DFT results

Q: What does B2GP-PLYP-D3(BJ)//ωB97X-D3(BJ) give for the gas-phase dissociative ionization e⁻ + SiCl2(SMe2) → SiCl2 + Me2S⁺ + 2 e⁻ (remark: not checked against measurements)?
A: The 0 K thermochemical threshold energy is 9.31 eV.

Q: What does LAK on r²SCAN geometries give for a Ga atom (bonded to 4 O; 3.74 Å from the defect) at an O vacancy (charge 0; the missing O was bonded to 3 Ga; nearest metals Ga at 1.5 Å, Ga at 1.6 Å, Ga at 2.2 Å, Ga at 3.4 Å and Ga at 3.5 Å) in amorphous Ga2O3 (remark: such values missed their lab check; a learned potential made the glass)?
A: The quadrupole interaction constant C_Q of the ⁷¹Ga nucleus is 25.6 MHz.